First-principles data

compound, case, theory, remark, ¹⁷O NMR quadrupolar coupling parameter C_Q [MHz], EFG asymmetry parameter η
amorphous InGaZnO4 (cooled at 3 K/ps), "O atom (neighbours Ga at 1.86 Å (which has 4 O), Ga at 1.98 Å (5 O), In at 2.23 Å (5 O), In at 2.26 Å (5 O); 2.31 Å from the defect) at an O vacancy holding one H (charge +1; as H on metal; the missing O was bonded to 3 In; nearest metals In at 1.9 Å, In at 2.2 Å, In at 2.3 Å, Ga at 2.9 Å and Ga at 3.5 Å)", HSE06 on r2SCAN geometries, such values missed their lab check; a learned potential made the glass, -1.85, 0.36